First-principles data

formula & space group & method & result \\
\hline
trigonal ordered Rb$_{0.5}$Na$_{0.5}$SnP & P-3m1, trigonal & r2SCAN & computed Kane parameter E$_{p}$ for the transition across the lowest direct bandgap 2.26 eV \\
KCuZnS2 & I-4m2 & r²SCAN+rVV10 & computed Kane parameter E$_{p}$ for the transition across the lowest direct bandgap 1.60 eV \\
orthorhombic AgLi$_{3}$Te$_{4}$ & Pnma, orthorhombic & r²SCAN+rVV10 & computed Kane parameter E$_{p}$ for the transition across the lowest direct bandgap 0.34 eV \\
KCuSe & P63/mmc & r²SCAN+rVV10 & computed Kane parameter E$_{p}$ for the transition across the lowest direct bandgap 3.73 eV \\
CuPt-ordered GaAs$_{0.5}$P$_{0.5}$ & - & r2SCAN & computed Kane parameter E$_{p}$ for the transition across the lowest direct bandgap 3.93 eV \\
orthorhombic LuTeCl & Pmmn, orthorhombic & r²SCAN+D4 & computed Kane parameter E$_{p}$ for the transition across the lowest direct bandgap 0.00 eV \\
Ca(N3)2 & Fddd & r²SCAN+rVV10 & computed Kane parameter E$_{p}$ for the transition across the lowest direct bandgap 0.01 eV \\
hexagonal NbSBr$_{3}$ & P6$_{3}$/m, hexagonal & r²SCAN+D4 & computed Kane parameter E$_{p}$ for the transition across the lowest direct bandgap 1.18 eV \\
behierite (TaBO$_{4}$) & - & r2SCAN & computed Kane parameter E$_{p}$ for the transition across the lowest direct bandgap 0.08 eV \\
tetragonal ZrTh$_{3}$O$_{8}$ & I-42m, tetragonal & r2SCAN & computed Kane parameter E$_{p}$ for the transition across the lowest direct bandgap 0.07 eV \\
monoclinic TeSe$_{2}$ & C2, monoclinic & r2SCAN & computed Kane parameter E$_{p}$ for the transition across the lowest direct bandgap 2.54 eV; computed blueshift of the optical absorption onset from the electronic band gap 0.19 eV \\
orthorhombic ordered In$_{0.2}$Al$_{0.8}$Sb & Imm2, orthorhombic & r²SCAN+rVV10 & computed Kane parameter E$_{p}$ for the transition across the lowest direct bandgap 0.08 eV; computed blueshift of the optical absorption onset from the electronic band gap 0.42 eV \\